First-principles data

Within GGA-PBE, Cs2ClBr (space group P4/mmm) (on the lattice of Tl2ClBr) is found to have a mean distance to the nearest neighbour of 3.420 Å and a mean distance from the Cs site to its 14 nearest neighbours of 3.671 Å.
Within r²SCAN, Nb2TiVO8 (space group Cm) is found to have a net magnetic moment of 0.18 μB/atom.
Ca2FeSbO6 (space group P21/m) (+4.5% biaxial strain in the (100) plane) was studied in GGA-PBE (remark: not the ground state), where its lattice constant a equals 5.308 Å, its lattice constant b equals 8.118 Å, its lattice constant c equals 5.922 Å, its density equals 4.604 g/cm³, its mean distance to the nearest neighbour equals 2.104 Å and its shortest distance from Sb to its first shell of neighbours equals 1.996 Å.
Within GGA-PBE, Bi2RuFeO6 (space group R3) (remark: doubtful) is found to have a spin polarisation near the Fermi level of 28.65 %.
MgZn5O6 (space group R3) was studied in optB88-vdW, where its volume equals 12.3 Å³/atom.
Within HSE, a two-dimensional structure of WTe2 (tungsten ditelluride) is found to have a calculated smallest direct gap of 1.680 eV.
Ti4S7Se (space group R3m) was studied in PET-OMAD-S (machine-learned potential), where its lowest optical phonon at the zone centre (negative if imaginary) equals 97.07 cm⁻¹.
Within GGA-PBE, ordered W0.25Mo0.75S2 (space group P-6m2) is found to have a hole mass (harmonic mean over directions) of 0.787 m_e.